DFT results

Formula & Symmetry & Case & Functional & Remark & Result \\
\hline
alpha-quartz GeO$_2$ & P3$_1$21, #152 & $\mathrm{Y_{Ge}}$–$\mathrm{Al_{Ge}}$, charge -1, spin 1/2, about C1 symmetry, nucleus: O with 1 Al at 1.81 Å and 1 Y at 2.22 Å, with the most spin & PBEsol on HSE06 geometries & - & isotropic hyperfine parameter a for ¹⁷O -20.8 MHz; axial component of the ¹⁷O hyperfine tensor, (A∥ − A$_{iso}$)/2 -103 MHz; e²qQ/h for ¹⁷O -12.4 MHz; spin density integrated over the atom's Voronoi cell 0.723 electrons \\
Si2N2O & Cmc21 & Bi on Si's site, charge -2, spin 1/2, about C1 symmetry, nucleus: O with 2 Si at 1.61 to 1.66 Å, 5.27 Å from the atom with the most spin & HSE06 & this charge is never the stable one & isotropic hyperfine parameter a for ¹⁷O -4.84 MHz; axial component of the ¹⁷O hyperfine tensor, (A∥ − A$_{iso}$)/2 -1.10 MHz; e²qQ/h for ¹⁷O -4.90 MHz; EFG asymmetry (V$_{xx}$ − V$_{yy}$)/V$_{zz}$ 0.18; spin density integrated over the atom's Voronoi cell 0.008 electrons; s-orbital spin population in the atom's PAW sphere 0.001 electrons \\
MgO & - & $\mathrm{Ni_{Mg}}$, charge +1, spin 1/2, about D4h symmetry, nucleus: O with 1 Ni at 1.95 Å and 5 Mg at 2.11 to 2.31 Å, 1.95 Å from the atom with the most spin, mean of 4 alike & HSE06 & - & isotropic hyperfine parameter a for ¹⁷O -8.41 MHz; axial component of the ¹⁷O hyperfine tensor, (A∥ − A$_{iso}$)/2 2.87 MHz; e²qQ/h for ¹⁷O -5.67 MHz; EFG asymmetry (V$_{xx}$ − V$_{yy}$)/V$_{zz}$ 0.04; spin density integrated over the atom's Voronoi cell -0.028 electrons; s-orbital spin population in the atom's PAW sphere 0.001 electrons \\
alpha-quartz SiO$_2$ & - & $\mathrm{Cu_{i}}$–$\mathrm{Sn_{Si}}$, charge +2, spin 1/2, about C1 symmetry, nucleus: O with 1 Si at 1.67 Å, 1 Sn at 1.97 Å and 1 Cu at 2.09 Å, 2.09 Å from the atom with the most spin & HSE06 & - & isotropic hyperfine parameter a for ¹⁷O -34.5 MHz; axial component of the ¹⁷O hyperfine tensor, (A∥ − A$_{iso}$)/2 -8.45 MHz; e²qQ/h for ¹⁷O 5.52 MHz; EFG asymmetry (V$_{xx}$ − V$_{yy}$)/V$_{zz}$ 0.66; spin density integrated over the atom's Voronoi cell 0.044 electrons; s-orbital spin population in the atom's PAW sphere 0.004 electrons \\
θ-Al$_2$O$_3$ & - & $\mathrm{Mg_{Al}}$–$\mathrm{Mg_{Al}}$, charge +1, spin 3/2, on the Al site with 4 O at a mean 1.77 Å and the Al site with 6 O at a mean 1.93 Å, about C1 symmetry, nucleus: O with 3 Al at 1.78 to 1.96 Å, 4.84 Å from the atom with the most spin & HSE06 & - & isotropic hyperfine parameter a for ¹⁷O -14.9 MHz; axial component of the ¹⁷O hyperfine tensor, (A∥ − A$_{iso}$)/2 -13.6 MHz; e²qQ/h for ¹⁷O -1.26 MHz; EFG asymmetry (V$_{xx}$ − V$_{yy}$)/V$_{zz}$ 0.65; spin density integrated over the atom's Voronoi cell 0.237 electrons; s-orbital spin population in the atom's PAW sphere 0.007 electrons \\
HfZrO4 & Pc & Rh on Hf's site, polar orthorhombic phase, Hf and Zr in alternate (001) planes, charge -2, spin 1/2, about C1 symmetry, nucleus: O with 2 Zr at 2.05 to 2.17 Å and 1 Hf at 2.09 Å, 2.64 Å from the atom with the most spin & DD-PBE0 on HSE06 geometries & - & isotropic hyperfine parameter a for ¹⁷O -21.5 MHz; axial component of the ¹⁷O hyperfine tensor, (A∥ − A$_{iso}$)/2 -4.39 MHz; spin density integrated over the atom's Voronoi cell 0.032 electrons \\
cubic Y2O3 & Ia-3 & Si on Y's site next to Zr on Y's site, charge +1, spin 1/2, on the Y site with 6 O at a mean 2.28 Å and the Y site with 6 O at a mean 2.28 Å, about C1 symmetry, nucleus: O with 1 Zr at 2.19 Å and 3 Y at 2.25 to 2.34 Å, 2.19 Å from the atom with the most spin & DD-PBE0 on HSE06 geometries & this charge is never the stable one & isotropic hyperfine parameter a for ¹⁷O -8.16 MHz; axial component of the ¹⁷O hyperfine tensor, (A∥ − A$_{iso}$)/2 -2.58 MHz; e²qQ/h for ¹⁷O -1.11 MHz; spin density integrated over the atom's Voronoi cell 0.047 electrons \\
monoclinic HfO$_2$ & P2$_1$/c, #14 & $\mathrm{N_{O}}$–$\mathrm{Ba_{Hf}}$, charge +2, spin 1/2, on the O site with 3 Hf at a mean 2.08 Å, about C1 symmetry, nucleus: O with 1 N at 1.34 Å, 2 Hf at 2.11 to 2.53 Å and 1 Ba at 2.46 Å, 1.34 Å from the atom with the most spin & r2SCAN on HSE06 geometries & in a test radical the isotropic part was over 25% off the all-electron value & isotropic hyperfine parameter a for ¹⁷O -22.7 MHz; axial component of the ¹⁷O hyperfine tensor, (A∥ − A$_{iso}$)/2 -26.1 MHz \\
HfSiO$_4$ & I4$_1$/amd, #141 & $\mathrm{Fe_{Hf}}$, charge +1, spin 7/2, about C1 symmetry, nucleus: O with 1 Si at 1.66 Å and 1 Hf at 2.13 Å, 2.82 Å from the atom with the most spin & r2SCAN on HSE06 geometries & in a test radical the isotropic part was over 25% off the all-electron value & isotropic hyperfine parameter a for ¹⁷O -11.5 MHz; axial component of the ¹⁷O hyperfine tensor, (A∥ − A$_{iso}$)/2 -14.1 MHz \\
beta-Ga2O3 & C2/m & F on O's site next to Fe on Ga's site, charge +1, spin 5/2, on the O site with 3 Ga at a mean 1.91 Å and the Ga site with 6 O at a mean 2.00 Å, about C1 symmetry, nucleus: O with 3 Ga at 1.89 to 2.05 Å and 1 Fe at 2.10 Å, 2.1 Å from the atom with the most spin & r2SCAN on HSE06 geometries & in a test radical the isotropic part was over 25% off the all-electron value & isotropic hyperfine parameter a for ¹⁷O -10.8 MHz; axial component of the ¹⁷O hyperfine tensor, (A∥ − A$_{iso}$)/2 -2.50 MHz \\
ZnO & - & $\mathrm{Mg_{Zn}}$–$\mathrm{Ag_{Zn}}$, charge +1, spin 1, about C1 symmetry, nucleus: O with 3 Zn at 2.02 to 2.03 Å and 1 Ag at 2.13 Å, 2.13 Å from the atom with the most spin, mean of 2 alike & r2SCAN on HSE06 geometries & in a test radical the isotropic part was over 25% off the all-electron value & isotropic hyperfine parameter a for ¹⁷O -29.7 MHz; axial component of the ¹⁷O hyperfine tensor, (A∥ − A$_{iso}$)/2 -22.8 MHz \\
AlN & - & $\mathrm{Zr_{Al}}$–$\mathrm{O_{N}}$, charge 0, spin 1, about Cs symmetry, nucleus: O with 3 Al at 1.82 to 1.97 Å and 1 Zr at 2.21 Å, part of the defect, 2.21 Å from the atom with the most spin & HSE06 & the ground state is unsure & isotropic hyperfine parameter a for ¹⁷O -17.3 MHz; axial component of the ¹⁷O hyperfine tensor, (A∥ − A$_{iso}$)/2 -3.79 MHz; e²qQ/h for ¹⁷O 1.73 MHz; EFG asymmetry (V$_{xx}$ − V$_{yy}$)/V$_{zz}$ 0.57; spin density integrated over the atom's Voronoi cell 0.122 electrons; s-orbital spin population in the atom's PAW sphere 0.004 electrons \\
monoclinic ZrO$_2$ & - & $\mathrm{Sc_{Zr}}$–$\mathrm{F_{O}}$, charge +1, spin 1/2, on the O site with 3 Zr at a mean 2.09 Å, about C1 symmetry, nucleus: O with 3 Zr at 2.04 to 2.22 Å, 2.69 Å from the atom with the most spin & PBEsol on HSE06 geometries & - & isotropic hyperfine parameter a for ¹⁷O -7.24 MHz; axial component of the ¹⁷O hyperfine tensor, (A∥ − A$_{iso}$)/2 -14.3 MHz; e²qQ/h for ¹⁷O -1.69 MHz; spin density integrated over the atom's Voronoi cell 0.092 electrons \\
InGaZnO4 & P2/m & vacancy of O next to a vacancy of O, Ga and Zn ordered in rows, charge +1, spin 1/2, on the O site with 3 In and 1 Zn at a mean 2.12 Å and the O site with 3 In and 1 Zn at a mean 2.12 Å, about C2h symmetry, nucleus: O with 1 Ga at 1.95 Å and 3 In at 2.18 to 2.26 Å, 2.18 Å from the atom with the most spin, mean of 4 alike & PBEsol on HSE06 geometries & this charge is never the stable one & isotropic hyperfine parameter a for ¹⁷O -17.6 MHz; axial component of the ¹⁷O hyperfine tensor, (A∥ − A$_{iso}$)/2 -3.49 MHz; e²qQ/h for ¹⁷O -1.68 MHz; spin density integrated over the atom's Voronoi cell 0.025 electrons \\
hexagonal La$_2$O$_3$ & - & $\mathrm{Sr_{La}}$–$\mathrm{Al_{La}}$, charge 0, spin 1/2, about C1 symmetry, nucleus: O with 4 La at 2.38 to 2.47 Å, 2.91 Å from the atom with the most spin & r2SCAN on HSE06 geometries & a lower, rearranged state exists; in a test radical the isotropic part was over 25% off the all-electron value & isotropic hyperfine parameter a for ¹⁷O -6.41 MHz; axial component of the ¹⁷O hyperfine tensor, (A∥ − A$_{iso}$)/2 -7.31 MHz \\
tetragonal SrTiO$_3$ & - & $\mathrm{Tc_{Ti}}$, charge +1, spin 1, about C1 symmetry, nucleus: O with 1 Ti at 1.90 Å, 1 Tc at 2.01 Å and 2 Sr at 2.71 to 2.75 Å, 2.01 Å from the atom with the most spin & r2SCAN on HSE06 geometries & some of the distortion may be the host's own; in a test radical the isotropic part was over 25% off the all-electron value & isotropic hyperfine parameter a for ¹⁷O -2.12 MHz; axial component of the ¹⁷O hyperfine tensor, (A∥ − A$_{iso}$)/2 2.12 MHz \\
ZrSiO$_4$ & I4$_1$/amd, #141 & $\mathrm{P_{Si}}$–$\mathrm{N_{O}}$, charge -1, spin 1/2, about C1 symmetry, nucleus: O with 1 Si at 1.61 Å and 2 Zr at 2.19 to 2.22 Å, 2.22 Å from the atom with the most spin & DD-PBE0 on HSE06 geometries & this charge is never the stable one & isotropic hyperfine parameter a for ¹⁷O 6.02 MHz; axial component of the ¹⁷O hyperfine tensor, (A∥ − A$_{iso}$)/2 -1.78 MHz; spin density integrated over the atom's Voronoi cell 0.041 electrons \\